compound & symmetry & system & method & remark & result \\
\hline
orthorhombic PbO & - & - & r²SCAN+rVV10 & - & largest Pockels coefficient 0.00 pm/V; largest n3r 0.00 pm/V; largest n3r over the permittivity along the field 0.00 pm/V \\
Ga$_{3}$CuAs$_{2}$Te$_{2}$ & P$\bar{4}$m2 & - & r2SCAN & - & band gap's slope at 300 K (by thermal expansion) -0.13 meV/K; band gap's zero point shift (by thermal expansion) -24 meV; band gap's shift at 300 K (by thermal expansion) -47 meV \\
cubic Laves phase Cr$_{2}$Nb & - & - & r2SCAN & - & rms displacement along one axis at 298 K (Nb) 0.065 Å; rms displacement along one axis at 298 K (Cr) 0.065 Å \\
half-Heusler SnPdTi & - & conduction electrons & HSE06 + spin-orbit coupling & - & Seebeck coefficient at 900 K (doping 1e+18 per cm³) -129 μV/K; Seebeck coefficient at 900 K (doping 1e+19 per cm³) -373 μV/K; Seebeck coefficient at 900 K (doping 1e+20 per cm³) -320 μV/K; Seebeck coefficient at 900 K (doping 1e+21 per cm³) -146 μV/K \\
Ca3Ir4Si4 & I-43m & - & PBEsol + spin-orbit coupling & - & highest phonon energy 63 meV \\
AuRbF$_{6}$ & R$\bar{3}$ & conduction electrons & HSE06 + spin-orbit coupling & The electrons are so heavy that they may hop rather than move in bands, which the calculation assumes & Seebeck coefficient at 900 K (doping 1e+18 per cm³) -880 μV/K; Seebeck coefficient at 900 K (doping 1e+19 per cm³) -682 μV/K; Seebeck coefficient at 900 K (doping 1e+20 per cm³) -483 μV/K; Seebeck coefficient at 900 K (doping 1e+21 per cm³) -283 μV/K \\
Y3Cu3Sb4 & I-43d & holes & r²SCAN + spin-orbit coupling & The undoped crystal's own electrons and holes change the coefficient by 10 μV/K or more up to 10¹⁹ per cm³ at 600 K and up to 10²⁰ at 900 K, and the second set's often at heavier doping and lower temperature too. Those values, of which some even have their sign reversed, hang on the gap, and on giving electrons and holes the same relaxation time. r2SCAN usually makes a gap too narrow. HSE06 gives these bands a gap of 0.51 eV & Seebeck coefficient at 600 K (doping 1e+18 per cm³) -83 μV/K; Seebeck coefficient at 600 K (doping 1e+19 per cm³) 320 μV/K; Seebeck coefficient at 600 K (doping 1e+20 per cm³) 254 μV/K; Seebeck coefficient at 600 K (doping 1e+21 per cm³) 90 μV/K \\
CaBi6O4(PO4)4 & P-1 & at 300 K & r2SCAN & - & lattice thermal conductivity 1.1 W/(m K); isotopically pure lattice thermal conductivity 1.1 W/(m K); lattice thermal conductivity in 100 nm grains 1.0 W/(m K); lattice thermal diffusivity 0.52 mm²/s; isochoric heat capacity 2.22 MJ/(m³ K); heat capacity weighted anharmonic linewidth percent of frequency 4.6 \\